| Compound | Symmetry | System | Theory | Calculated HOMO-LUMO gap [eV] |
|---|---|---|---|---|
| KHgAs | P63/mmc | Sn substituting for As, 5.56% Sn | DFT-PBEsol | 0.000 |